one-shot HSE06 on r2SCAN+rVV10 orbitals and geometries gives an isolated slab with 6 metal-atom layers built from bulk ferroelectric Pca21 Hf₀.₅Zr₀.₅O₂ in the (100) orientation (polar axis c, Hf and Zr in alternate planes, 1×2 cell, bare, doped with 1 Y for Hf and 1 interstitial H per 51 Å² cell, dopants in the middle layers) (remark: not checked against measurements; the doped film is only metastable) a ΔE_sol for host + bixbyite Y₂O₃ + H₂O → doped host + monoclinic HfO₂ of 0.338 eV per Y.